SrCaIrGa [R3m] by r2SCAN+rVV10 -> electrons per atom (filled shells, Ir 5d) 8.4, band centre from the Fermi level (filled shells, Ir 5d) -2.46 eV, electrons per atom (filled shells, Ga 4s) 1.5, band centre from the Fermi level (filled shells, Ga 4s) -6.90 eV, electrons per atom (filled shells, Ga 4p) 2.5, band centre from the Fermi level (filled shells, Ga 4p) -3.01 eV
cubic ordered Zr0.5Ti0.5Cr2 [F-43m, No. 216] by r2SCAN -> electrons per atom (filled shells, Zr 4d) 3.2, band centre from the Fermi level (filled shells, Zr 4d) -1.64 eV, electrons per atom (filled shells, Ti 3d) 2.8, band centre from the Fermi level (filled shells, Ti 3d) -1.20 eV, electrons per atom (filled shells, Cr 3d) 5.1, band centre from the Fermi level (filled shells, Cr 3d) -1.79 eV
orthorhombic Sr3MgZn [Cmcm, No. 63] by r2SCAN -> electrons per atom (filled shells, Zn 3d) 10, band centre from the Fermi level (filled shells, Zn 3d) -7.04 eV
monoclinic RbCuAu2S2 [C2/m, No. 12] by r2SCAN+rVV10 -> electrons per atom (filled shells, Rb 4p) 6.0, band centre from the valence band top (filled shells, Rb 4p) -11.40 eV, electrons per atom (filled shells, Cu 3d) 9.7, band centre from the valence band top (filled shells, Cu 3d) -2.34 eV, electrons per atom (filled shells, Au 5d) 9.6, band centre from the valence band top (filled shells, Au 5d) -4.10 eV
tetragonal Y3Ru2 [I4/mmm, No. 139] by r2SCAN+rVV10 -> electrons per atom (filled shells, Y 4d) 2.0, band centre from the Fermi level (filled shells, Y 4d) -1.77 eV, electrons per atom (filled shells, Ru 4d) 7.5, band centre from the Fermi level (filled shells, Ru 4d) -1.70 eV
RbScGeBr6 [P312] by r2SCAN+rVV10 -> electrons per atom (filled shells, Br 4p) 5.4, band centre from the valence band top (filled shells, Br 4p) -2.05 eV
hexagonal Ni2AsTe [P-6m2, No. 187] by r2SCAN -> electrons per atom (filled shells, Te 5s) 1.8, band centre from the Fermi level (filled shells, Te 5s) -12.52 eV, electrons per atom (filled shells, Te 5p) 4.2, band centre from the Fermi level (filled shells, Te 5p) -4.67 eV
tetragonal LaY2Ga [P4/mmm, No. 123] by r2SCAN -> electrons per atom (filled shells, La 5d) 2.5, band centre from the Fermi level (filled shells, La 5d) -0.99 eV, electrons per atom (filled shells, La 4f) 0.1, band centre from the Fermi level (filled shells, La 4f) -0.65 eV, electrons per atom (filled shells, Y 4d) 2.0, band centre from the Fermi level (filled shells, Y 4d) -1.44 eV
trigonal CaMg2BiAs [P3m1, No. 156] by r2SCAN+rVV10 -> electrons per atom (filled shells, Bi 6s) 1.8, band centre from the valence band top (filled shells, Bi 6s) -10.61 eV, electrons per atom (filled shells, Bi 6p) 5.0, band centre from the valence band top (filled shells, Bi 6p) -1.99 eV, electrons per atom (filled shells, As 4s) 1.8, band centre from the valence band top (filled shells, As 4s) -10.65 eV
cubic perovskite LaMnO3 by r2SCAN+U -> electrons per atom (filled shells, La 5d) 1.1, band centre from the Fermi level (filled shells, La 5d) -5.19 eV, electrons per atom (filled shells, La 4f) 0.2, band centre from the Fermi level (filled shells, La 4f) -4.19 eV, electrons per atom (filled shells, Mn 3d) 4.9, band centre from the Fermi level (filled shells, Mn 3d) -4.81 eV
rhombohedral ScZrSb2 [R-3m, No. 166] by r2SCAN+rVV10 -> electrons per atom (filled shells, Sc 3d) 1.9, band centre from the Fermi level (filled shells, Sc 3d) -2.64 eV, electrons per atom (filled shells, Zr 4d) 3.1, band centre from the Fermi level (filled shells, Zr 4d) -2.79 eV, electrons per atom (filled shells, Sb 5s) 1.6, band centre from the Fermi level (filled shells, Sb 5s) -10.03 eV
cubic TiMoCr4 [F-43m, No. 216] by r2SCAN -> electrons per atom (filled shells, Ti 3d) 2.7, band centre from the Fermi level (filled shells, Ti 3d) -2.00 eV, electrons per atom (filled shells, Mo 4d) 5.2, band centre from the Fermi level (filled shells, Mo 4d) -2.55 eV, electrons per atom (filled shells, Cr 3d) 5.2, band centre from the Fermi level (filled shells, Cr 3d) -2.24 eV